DFT results

Task: estimate the rev-vdW-DF2//r2SCAN+rVV10 result for the etch step (*Ge)SiF3 + HF(g) → *GeH + SiF4(g) (HF breaking the last Si-Ge back bond; once the site has reacted with 2 F2; Ge in place of two of the site's Si neighbours) on Si(100)-(2×1):F with one F on each dimer atom (1.18 nm² supercell) (remark: not checked against measurements).
Answer: E_ads before reaction (negative = bound) -0.24 eV

Q: What does r2SCAN+rVV10 give for the reaction O-MoCl4* + N2H4 → O-MoCl3(NHNH2)* + HCl (co-reactant's ligand exchange; following O-H* + MoCl5 → O-MoCl4* + HCl; the grafted Mo is bonded to one O of the surface) on OH-terminated α-cristobalite SiO2(101), 4.9 single SiOH/nm² (1.63 nm² supercell) (remark: not checked against measurements)?
A: The E_ads before reaction (negative = bound) is -1.81 eV, the net reaction energy including product desorption, from separated reactants to separated products is -0.66 eV, the ΔE_rxn from the separated reactants to the separated products, at the most favourable site found is -0.82 eV, the reaction energy from separated reactants to adsorbed products, before desorption is -0.92 eV and the E_des of the gaseous product is 0.26 eV.

Task: estimate the RPBE//r2SCAN+rVV10 result for the reaction Ge2H6(g) → GeH3* + GeH3* (dissociative adsorption) at the two atoms of one dimer (bare Ge and bare Ge) on otherwise H-terminated Si(001)-(2×1) (2.36 nm² supercell) (remark: not checked against measurements).
Answer: E_ads before reaction (negative = bound) 0.13 eV and reaction energy from separated reactants to product -1.32 eV